Calculated properties

| crystal | space group | case | theory | result |
|---|---|---|---|---|
| PtRaAsO6 | P312, No. 149 | - | r²SCAN | volume 15.1 Å3/atom |
| C5H4CuO4 | P41212, No. 92 | - | r2SCAN+rVV10 shifted to the HSE06 gap | RI at 589 nm (polarization ⊥ c) 1.73; refractive index n in the crystallographic c direction at λ = 589 nm 1.71 |
| cesium rubidium indium arsenide (Cs2RbInAs2) | Ibam, No. 72 | - | r2SCAN+rVV10 | energy spacing of the two uppermost valence bands 0.03 eV |
| Mg4Pd3Sn8 intermetallic | P-4m2, No. 115 | 119Sn Mössbauer spectrum | r²SCAN | ⟨δ⟩ relative to CaSnO3 or SnO2 2.37 mm/s |
| Tm3Os | Pnma | - | r²SCAN | second-order elastic constant C44 31.0 GPa; second-order elastic constant C55 46.3 GPa; second-order elastic constant C66 42.8 GPa |
| Hf3Zr | Imm2 | - | r²SCAN | volume 22.6 Å3/atom |
| Tl2BiP2S7 | C2/c | - | r2SCAN+rVV10 | pressure derivative of the band gap -73.2 meV/GPa; calculated bandgap volume deformation potential αV 1.54 eV; bulk modulus of elasticity 21.0 GPa |
| RbCuThTe3 | Cmcm | - | r2SCAN+rVV10 shifted to the HSE06 gap | calculated optical absorption onset relative to Eg 0.47 eV; direct optical absorption onset E_onset at 10 μm⁻¹ 2.77 eV; direct optical absorption coefficient α at λ = 589 nm 0.67 per μm; limiting efficiency of a 0.5-micrometre-thick solar cell based on the direct absorption spectrum 17.2 % |
| BaSn2S5 | Pccn | - | r2SCAN with spin–orbit coupling | valence-band spin splitting 0.00 meV; VB spin-splitting coefficient α 0.00 eV Å; spin splitting of the conduction band 0.00 meV; conduction-band spin-splitting constant α 0.00 eV Å |
| palladium platinum antimonide (Pd3Pt4Sb) | I4/mmm, No. 139 | - | r²SCAN | L* 84; color coordinate a* 2; b* value 2; CIELAB chroma C* 3 |
| Hf3NbGa2 intermetallic | Cmmm, No. 65 | - | r²SCAN | unsigned quadrupole coupling constant (QCC) of Ga 7.45 MHz; highest ν_NQR(Ga) 3.73 MHz |
| calcium nickel platinum silicide (CaNiPtSi2) | I-4m2, No. 119 | - | r²SCAN | shear modulus G 51.4 GPa; Young's modulus E 135 GPa; Poisson's ratio σ 0.32; mass density 7.14 g/cm^3; bulk modulus of elasticity 122 GPa; Ranganathan–Ostoja-Starzewski anisotropy index 1.1 |
| rubidium zinc hydride (Rb2ZnH4) | Pnma, No. 62 | - | r2SCAN with spin–orbit coupling | r²SCAN bandgap including SOC 4.58 eV |
| Zr6C3O2N | C2/m | - | r²SCAN | interband imaginary permittivity ε″ at 3 eV 3.5; interband imaginary permittivity ε″ at 5 eV 6.4 |
| HoIn3 intermetallic | Pm-3m, No. 221 | - | r²SCAN | dNN(Ho–In) 3.24 Å |
| lanthanum rhodium iridium germanide (La2RhIrGe4) | Amm2, No. 38 | - | r²SCAN | volume 20.8 Å3/atom |